{"compound": "Na2Ni3O5", "space_group": "P-1", "method": "r²SCAN+DMFT at 600 K with no U on the anions", "remark": "as a metal, which may be false", "reflectance at a wavelength of 633 nm from dynamical mean-field theory [%]": 22, "theoretical paramagnetic bandgap Eg in the dynamical mean-field theory optics calculation [eV]": 0.0}
{"compound": "LiTiVO4", "space_group": "Imma", "method": "r²SCAN+DMFT at 600 K with no U on the anions", "remark": "as a metal, which may be false", "reflectance at a wavelength of 633 nm from dynamical mean-field theory [%]": 13, "theoretical paramagnetic bandgap Eg in the dynamical mean-field theory optics calculation [eV]": 0.0}
{"compound": "HfV2O6", "space_group": "Pbcn", "system": "double counting: following, bands: r2scan, kelvin: 600, wavelength: 633", "method": "r²SCAN+DMFT at 600 K with a U on the anions", "reflectance at a wavelength of 633 nm from dynamical mean-field theory [%]": 12, "α(633 nm) from DMFT [per μm]": 2.5, "DMFT absorption onset (α = 5 μm⁻¹) in the insulating state [eV]": 1.6, "DMFT solar absorptance of an insulating film 200 nm thick [%]": 41}